GFN1-xTB (tight binding) predicts that Al3InBP5 in #8 (remark: doubtful: the cell and its end members may not have kept one structure) has a formation energy referenced to the Cm phases of In4BP5 and Al4BP5 of -109.8 meV atom⁻¹.